Calculated properties

According to PBE+D3(BJ), ordered WS1.5Te0.5 (space group Pmc2_1) (remark: doubtful) has an electron effective mass of 0.55 m_0.
According to PBEsol, high quartz (SiO2) (remark: doubtful) has a reciprocal of the direction-averaged inverse hole effective mass of 2.671 m_0.
According to r²SCAN+rVV10, MnNi2Zn (space group Pmmm) (+1.5% shear deformation between [010] and [100]) has a magnetization M of 1.18 μ_B/atom.
At the PBEsol level, Ti4CN3 (space group Pm-3m) (external pressure of 10 GPa) shows a minimum optical phonon frequency ω_min at the Γ point (imaginary modes negative) of 289.2 cm-1.